{"formula": "the aqueous cleavage of the Ti-O bond of Ti(OH)3-OTi(OH)3 (a cluster model of TiO2) by H3PO4", "case": "1 further explicit water, etchant at 1 mol/L, a path on which the metal first binds the new group", "xc": "ωB97M-V/SMD//B3LYP-D4", "remark": "this method missed its lab check; in ωB97M-V/SMD it lies below a neighboring minimum, so is no barrier from that side; includes the metal's uptake of water; the metal may hold too few waters; forms with a further bridge, which can be much lower, were left out", "fourth transition-state free energy with respect to infinitely separated reactants (titanium–oxygen bond cleavage, 25 °C) [kJ/mol]": 3.3}
{"formula": "cleavage of the Si-N bond in Si(NHSiH3)2(NH2)-NHSiH3 (Si3N4 cluster model) by aqueous F⁻ in the presence of NH4⁺", "case": "extra explicit H2O: 3, etchant: 1 mol/L, preassociated, mechanism: associative", "xc": "LC-ωPBE-D3(BJ)/SMD//B3LYP-D4", "remark": "this method missed its lab check", "fourth transition-state free energy with respect to infinitely separated reactants (silicon–nitrogen bond cleavage, 25 °C) [kJ/mol]": 37.5, "ΔG(separated reactants → product complex) at 25 °C [kJ/mol]": -28.2}
{"formula": "Si–C bond-breaking reaction of SiF3-C(SiH3)3 (a cluster modeling SiC or SiCO) with HF2⁻ in water", "case": "3 additional explicit H₂O, etchant at 1 mol L⁻¹, associative reaction path", "xc": "LC-ωPBE-D3(BJ)/SMD//B3LYP-D4", "remark": "this method missed its lab check; in ωB97M-V/SMD it lies below a neighboring minimum, so is no barrier from that side", "Gibbs energy ΔG of the 2-fold H-transfer transition state TS4 referenced to the separate reactants at 25 °C [kJ/mol]": 90.8}
{"formula": "the aqueous cleavage of the Si-Si bond of SiHF2-SiH3 (a cluster model of silicon) by HF2⁻ with NH4⁺", "case": "3 further explicit waters, etchant at 1 mol/L, its parts already together, associative path", "xc": "DLPNO-CCSD(T)/CBS//B3LYP-D4 plus ωB97M-V/SMD solvation", "remark": "this method missed its lab check; in ωB97M-V/SMD it lies below a neighboring minimum, so is no barrier from that side", "Gibbs energy ΔG of the 2-fold H-transfer transition state TS4 referenced to the separate reactants at 25 °C [kJ/mol]": 38.2}